Calculated properties

MoTe2 [P21/m]
functional: rev-vdW-DF2
mean density of states in a window of roughly ±0.4 eV centred on E_F: 0.361 states/eV per atom

Ga4NP2As [P-4m2], neutral As vacancy, 32-atom cell, from the pure elements
functional: PBEsol
E_form: 2.47 eV

In3BiS6 [P2_1/m]
functional: PBEsol
ΔH_f: -0.54 eV atom⁻¹

AlCu3Ti4 [P4mm], neutral V(Ti) (site 4 of 4), 32-atom supercell, referenced to the pure elements
functional: r2SCAN
E_form: 2.79 eV